## AlN, C_N center, charge +2, spin 1/2, about Cs symmetry, nucleus: Al with 4 N at 1.88 to 1.91 Å, 4.96 Å from the atom with the most spin, mean of 2 alike
HSE06 results
remark: this charge is never the stable one; the ground state is unsure; the isotropic part lacks core polarization
principal ²⁷Al hyperfine coupling of smallest magnitude: 5.11 MHz
²⁷Al principal hyperfine constant A_ii (middle in magnitude): 5.13 MHz
principal ²⁷Al hyperfine coupling of largest magnitude: 8.74 MHz

## α-Al2O3 [R-3c], V_Al-C_Al associate, charge 0, spin 1, about C1 symmetry, nucleus: Al with 6 O at 1.84 to 1.98 Å, 1.87 Å from the atom with the most spin
HSE06 results
remark: the ground state is unsure; the isotropic part lacks core polarization
principal ²⁷Al hyperfine coupling of smallest magnitude: -12.0 MHz
²⁷Al principal hyperfine constant A_ii (middle in magnitude): -13.4 MHz
principal ²⁷Al hyperfine coupling of largest magnitude: -14.0 MHz

## Si, Co_i-Al_Si associate, charge 0, spin 1, about C3v symmetry, nucleus: Al with 4 Si at 2.38 to 2.47 Å and 1 Co at 2.42 Å, part of the defect, 2.42 Å from the atom with the most spin
HSE06 results
remark: the isotropic part lacks core polarization
principal ²⁷Al hyperfine coupling of smallest magnitude: 0.07 MHz
²⁷Al principal hyperfine constant A_ii (middle in magnitude): 3.54 MHz
principal ²⁷Al hyperfine coupling of largest magnitude: 3.54 MHz

## α-quartz SiO2, V_O-Al_Si associate, charge 0, spin 1/2, about C1 symmetry, nucleus: Al with 3 O at 1.67 to 1.69 Å, part of the defect, 3.09 Å from the atom with the most spin
HSE06 results
remark: this charge is never the stable one; the isotropic part lacks core polarization
principal ²⁷Al hyperfine coupling of smallest magnitude: 49.2 MHz
²⁷Al principal hyperfine constant A_ii (middle in magnitude): 49.4 MHz
principal ²⁷Al hyperfine coupling of largest magnitude: 72.2 MHz